DFT results

(110) LiScPdSn surface (space group F-43m), film thickness 4.6 Å; HISS+SOC; electron affinity (EA): 2.69 eV
(110) ScIrCoGa surface (space group F-43m), film thickness 12.9 Å; PBEsol; mean NN distance: 2.561 Å; vertical distance between the film's topmost and bottommost nuclei: 11.07 Å; shortest nearest-neighbor distance: 2.427 Å
MgLa2GeO6 (space group R-3), gold replacing magnesium, site fraction 1/7; r2SCAN; lattice parameter a: 5.576 Å; length of lattice vector c: 13.34 Å; average nearest-neighbor distance at the 6-coordinate dopant site: 2.237 Å; change in average atomic volume: 2.078 %
(110) ScPdAuZn surface (space group F-43m), film thickness 13.5 Å; PBEsol; surface energy γ: 1.29 J/m^2
BaMg2Zn2Ge2 (space group R-3m); PBEsol; bulk modulus B_0: 48 GPa
(11-20) LaFeO3 surface (space group R-3c), film thickness 10.9 Å; PBEsol; surface energy γ: 0.97 J/m^2
Cd2Zn3S2Te3 (space group R3m); PBEsol; G_VRH: 20.12 GPa; Young's modulus E in the Hill approximation: 53.52 GPa; second-order elastic constant C11: 81.69 GPa; second-order elastic constant C12: 37.70 GPa; second-order elastic constant C13: 34.49 GPa; second-order elastic constant C33: 96.52 GPa
Cu8Sb, (110) film, about 11 Å thick; HISS; electronic DOS in a window of about ±0.2 eV centered on the Fermi energy: 0.219 states/eV per atom
(100) CeTeCl surface (space group P4/nmm), film thickness 4.4 Å; r2SCAN; magnetization M: 0.33 μ_B/atom
Au8CuSn2 (space group Immm), neutral Cu-on-Au antisite (12-fold site), 33-atom cell; HSE06; electronic DOS in a window of about ±0.4 eV centered on the Fermi energy: 0.246 states/eV per atom
HfZrAl (space group P63/mmc); PBEsol; transverse acoustic velocity v_T in polycrystalline form: 2.680 km s⁻¹; θ_D from the mean sound velocity: 329.3 K
La6GeTe5 (space group C2/m), Br substituting for Te (site 3 of 3), 1 in 15; PET-OMAD-S (machine-learned potential); substitutional energy: -0.08 eV
NbRu2Cu (space group P4/mmm), Fe substituting for Ru, 1 in 16; r2SCAN (remark: doubtful: the cells may be in different spin or electronic states, so their differences needn't come from the stated change); electronic DOS in a window of about ±0.4 eV centered on the Fermi energy: 0.724 states/eV per atom
CaY2Te3 (space group P-3m1); HSE06; electronic DOS in a window of about ±0.4 eV centered on the Fermi energy: 0.318 states/eV per atom
SrCaSn2O6 (space group Pmn21), N substituting for O (site 4 of 4), 1 in 24; WC; net spin magnetization integrated over the cell: 1 μ_B; maximum local spin moment: 0.803 μ_B
NiAs-type AlAs (space group P63/mmc), Bi substituting for Al, 6.25% Bi; r2SCAN; electronic DOS in a window of about ±0.4 eV centered on the Fermi energy: 0.193 states/eV per atom
Cd2ZnO3 (space group Imm2); PBEsol; bulk modulus B_0: 116 GPa
(110) CaAg2In surface (space group Fm-3m), film thickness 9.8 Å; r2SCAN+D3(BJ)-ATM; electronic DOS in a window of about ±0.2 eV centered on the Fermi energy: 0.476 states/eV per atom
Nb3Al2C (space group P4132), Tl substituting for Al, 1 in 8; r2SCAN; substitutional energy: 1.67 eV
In2Ga3BAs6 (space group Pm); PET-OMAD-S (machine-learned potential); bulk modulus B_0: 65 GPa
(11-20) Zn2In2O5 surface (space group R3m), film thickness 5.2 Å; N12; ionization potential: 5.35 eV
Ti3Au4 (space group I4/mmm); HSEsol; electronic DOS in a window of about ±0.2 eV centered on the Fermi energy: 0.333 states/eV per atom; spin polarization near the Fermi level: 0.35 %; maximum local spin moment: 0.637 μ_B
CoSn4 (space group P4/nbm); PBEsol; electronic DOS in a window of about ±0.2 eV centered on the Fermi energy: 0.371 states/eV per atom
MgIn5Se8 (space group I-4m2), neutral interstitial carbon atom, 28-atom supercell; LDA; electronic DOS in a window of about ±0.4 eV centered on the Fermi energy: 0.121 states/eV per atom
Fe2Ir (space group Cmcm); r2SCAN (remark: not the ground state; doubtful: it includes the strain energy of another functional's geometry); heat of formation: 0.27 eV per atom
α′-Ag3In (space group Pm-3m); HSE06; calculated band-gap energy: 0.00 eV
GaAl3P2As2 (space group Amm2); SCAN; calculated band-gap energy: 1.53 eV
Ca2PtAu (space group Amm2); HSE06; electronic DOS in a window of about ±0.2 eV centered on the Fermi energy: 0.287 states/eV per atom; average Fermi velocity: 8.332 10⁵ m/s
(11-20) Zr4C3P surface (space group R-3m), film thickness 8.4 Å; vdW-DF-cx (remark: doubtful: it includes the strain energy of another functional's geometry); surface energy γ: 3.06 J/m^2
TiClI2 (space group Cmcm), neutral chlorine vacancy defect, 32-atom supercell; rVV10; electronic DOS in a window of about ±0.4 eV centered on the Fermi energy: 0.899 states/eV per atom; spin polarization near the Fermi level: 15.24 %; net spin magnetization integrated over the cell: 0.988 μ_B; maximum local spin moment: 0.231 μ_B
TaAl2 (space group Pnma), neutral aluminum vacancy defect (site 1 of 2), 24-atom supercell; HSE06; electronic DOS in a window of about ±0.4 eV centered on the Fermi energy: 0.283 states/eV per atom
(11-20) MgPbS2 surface (space group R-3m), film thickness 5.8 Å; HSE06; calculated smallest valence-to-conduction band gap at the same k-point: 0.964 eV